Computed values

DFT (PBEsol) gives the (100) surface of K2CdCl4 (C2/m) (11.5 Å film) a γ_surf of 0.19 J/m^2.
HSE06 hybrid DFT gives the (100) facet of LaY2In (I-4m2) (7.1 Å thick layer) (remark: doubtful: it includes the strain energy of another functional's geometry) a γ_surf of 0.88 J/m^2.
DFT (PBEsol) predicts that the (11-20) facet of BaSrMgPd (R3m) (6.9 Å thick layer) has a γ_surf of 0.56 J/m^2.
r2SCAN meta-GGA gives the (110) surface of AmP (Fm-3m) (6.0 Å film) a γ_surf of 1.33 J/m^2.
r2SCAN meta-GGA predicts that the (11-20) facet of BaMgAuAg (R3m) (4.7 Å thick layer) has a γ_surf of 0.65 J/m^2.
DFT (PBEsol) predicts that the (11-20) surface of Ge9C (R3m) (3.9 Å film) has a γ_surf of 0.66 J/m^2.
PBEsol+SOC predicts that the (10-10) surface of UCuGa (P63/mmc) (7.9 Å film) has a γ_surf of 1.50 J/m^2.
HSE06 hybrid DFT gives the (010) facet of NaPSe3 (C2/m) (7.7 Å thick layer) a γ_surf of 0.16 J/m^2.
vdW-DF2 predicts that the (10-10) facet of Y3AsS2 (P-3m1) (6.8 Å thick layer) (remark: doubtful: it includes the strain energy of another functional's geometry) has a γ_surf of 1.12 J/m^2.
HSE06 hybrid DFT predicts that the (110) facet of TaPt2 (Immm) (11.4 Å thick layer) (remark: doubtful: it includes the strain energy of another functional's geometry) has a γ_surf of 1.84 J/m^2.
DFT (PBEsol) predicts that the (110) facet of Mo5Ir4Rh (P4/mmm) (3.9 Å thick layer) has a γ_surf of 3.27 J/m^2.
HSE12 gives the (10-10) facet of RhCu5 (R32) (6.4 Å thick layer) (remark: doubtful: it includes the strain energy of another functional's geometry) a γ_surf of 1.66 J/m^2.
EAM (force field) predicts that the (110) surface of AuCu (Pm-3m) (10.8 Å film) has a γ_surf of 1.33 J/m^2.
r2SCAN meta-GGA gives the (10-10) surface of Ta2RuAl3 (P63/mmc) (4.4 Å film) a γ_surf of 2.12 J/m^2.
optB86b-vdW gives the (110) facet of Zr2Ta3C5 (I4/mmm) (9.1 Å thick layer) (remark: doubtful: it includes the strain energy of another functional's geometry) a γ_surf of 1.78 J/m^2.
MACE-MPA-0 (machine-learned potential) predicts that the (100) facet of Ta2NiSi2 (C2/m) (8.3 Å thick layer) has a γ_surf of 2.58 J/m^2.
DFT (PBEsol) predicts that the (100) facet of W3Al8 (C2/m) (4.5 Å thick layer) has a γ_surf of 2.22 J/m^2.
HSE06 hybrid DFT predicts that the (001) facet of Sc3Hf4Zr4 (Immm) (17.4 Å thick layer) (remark: doubtful: it includes the strain energy of another functional's geometry) has a γ_surf of 1.97 J/m^2.
LAK predicts that the (010) facet of Ag2ClBr (Fmm2) (17.7 Å thick layer) (remark: doubtful: it includes the strain energy of another functional's geometry) has a γ_surf of 0.14 J/m^2.
r2SCAN meta-GGA gives the (100) facet of RhPt2Cu8 (C2/m) (12.7 Å thick layer) a γ_surf of 2.12 J/m^2.
HSE12s predicts that the (100) facet of Ta5Co (C2/m) (9.6 Å thick layer) (remark: doubtful: it includes the strain energy of another functional's geometry) has a γ_surf of 1.79 J/m^2.
r²SCAN+SOC gives the (0001) facet of MgIr2Sn2 (P-3m1) (10.8 Å thick layer) (remark: doubtful: it includes the strain energy of another functional's geometry) a γ_surf of 0.87 J/m^2.
mBEEF predicts that the (001) surface of SrSeO4 (P21/c) (3.5 Å film) (remark: doubtful: it includes the strain energy of another functional's geometry) has a γ_surf of 0.39 J/m^2.
BEEF-vdW gives the (101) surface of Zr4Ag (I4/m) (7.1 Å film) (remark: doubtful: it includes the strain energy of another functional's geometry) a γ_surf of 1.86 J/m^2.
HSE06 hybrid DFT predicts that the (100) facet of GaAlNAs (Pmn2_1) (8.7 Å thick layer) (remark: doubtful: it includes the strain energy of another functional's geometry) has a γ_surf of 0.58 J/m^2.
DFT (PBEsol) gives the (010) surface of In2Ga3AsSb4 (Imm2) (8.8 Å film) a γ_surf of 0.52 J/m^2.
WC predicts that the (010) facet of MgZnSe2 (Pmc2_1) (21.3 Å thick layer) (remark: doubtful: it includes the strain energy of another functional's geometry) has a γ_surf of 0.48 J/m^2.
r²SCAN+SOC gives the (0001) surface of Sc4Ir3 (R-3m) (21.9 Å film) a γ_surf of 1.15 J/m^2.
PET-OMat-S (machine-learned potential) predicts that the (100) surface of Al2PAs (Pca21) (10.2 Å film) has a γ_surf of 0.56 J/m^2.
MACE-MPA-0 (machine-learned potential) predicts that the (010) facet of In3PSb2 (Cm) (6.7 Å thick layer) has a γ_surf of 0.42 J/m^2.
DFT (PBEsol) gives the (11-20) facet of Na6AsBi (P-6m2) (10.5 Å thick layer) a γ_surf of 0.35 J/m^2.
WC gives the (10-11) surface of Mg2Rh3Ge2 (R-3m) (3.6 Å film) (remark: doubtful: it includes the strain energy of another functional's geometry) a γ_surf of 1.74 J/m^2.